According to hybrid DFT (HSE06), a (001)-oriented surface of potassium uranate (space group #139) (6.6 Å thick) has a mean distance to the nearest neighbour of 2.260 Å, a distance between the film's outermost nuclei of 3.874 Å and a shortest distance between two atoms of 1.885 Å.
At the r²SCAN-L level, a neutral Co vacancy (site 3 of 3) in Y2FeCo3Si4 (space group P-4m2) (40-atom cell) shows a density of states within about 0.4 eV of the Fermi level of 0.577 states/eV per atom.
According to DD-RSH-CAM, Sc substituting for Ta in NiTa2O6 (space group P42/mnm) (1 in 8) has a theoretical widest gap near the Fermi level of 2.543 eV, a theoretical gap between filled and empty levels of 1.979 eV, a net spin moment of the cell of 6 μB and a largest spin moment on one atom of 1.845 μB.
At the DFT (PBEsol) level, the Zn_{Au} defect in A15 AuTa3 (sublattice concentration 1/8) shows a density of states within about 0.4 eV of the Fermi level of 1.048 states/eV per atom.
According to r²SCAN+SOC, a (100)-oriented surface of AsPt3Y (space group #107) (10.0 Å thick) has a density of states within about 0.2 eV of the Fermi level of 0.586 states/eV per atom.
At the SCAN+rVV10 level, Ni3Si (space group Pm-3m) shows a density of states within about 0.2 eV of the Fermi level of 0.542 states/eV per atom and a mean Fermi velocity of 1.575 10⁵ m/s.
According to MACE-MPA-0 (machine-learned potential), the neutral V_{S} defect (site 4 of 5) in Mo2S5Se3Ti2 (space group #156) (36-atom cell, chemical potentials of the pure elements) (remark: doubtful: it includes the strain energy of another functional's geometry) has a formation energy of 2.51 eV.
At the hybrid DFT (HSE06) level, a (010)-oriented surface of AuCa3Pd2 (space group #65) (14.8 Å thick) (remark: doubtful) shows a density of states within about 0.2 eV of the Fermi level of 0.312 states/eV per atom.